Calculated properties

According to PET-MAD-S 1.6+D3(BJ) (machine-learned potential), InAlN2 (Cm, #8) has an average volume per atom of 13 Å^3/atom.